SbB3O6 (C2) by r2SCAN+rVV10 => net spin moment 0.00 μB per atom
Ga2B3 (P1) by r2SCAN => net spin moment 0.00 μB per atom
Al2VLa (Cmcm, orthorhombic) by r2SCAN => net spin moment 0.99 μB per atom
TiGaO3 (P-31m, trigonal) by r2SCAN+U => net spin moment 0.00 μB per atom
SnTiO2 (Cmc21, orthorhombic) by r2SCAN+U+rVV10 (remark: the magnetic order is undecided) => net spin moment 0.01 μB per atom
Ni3VP3 (Cm, monoclinic) by r2SCAN+rVV10 (remark: the magnetic order is undecided) => net spin moment 0.00 μB per atom
ordered V3Sb0.5P0.5 (F4132, cubic) by r2SCAN => net spin moment 0.00 μB per atom
Sn2ScSbS6 (Pc, monoclinic) by HSE06+D3 => net spin moment 0.00 μB per atom
WIn2O3 (Pmmm, orthorhombic) by r2SCAN => net spin moment 0.00 μB per atom
ordered Mg0.5Cd0.5Sb (P42/mmc, tetragonal) by r2SCAN+rVV10 => net spin moment 0.00 μB per atom
Li2TaO4H (I-4, tetragonal) by r2SCAN => net spin moment 0.00 μB per atom
SnNi3 (I4/mmm, tetragonal) by r2SCAN => net spin moment 0.00 μB per atom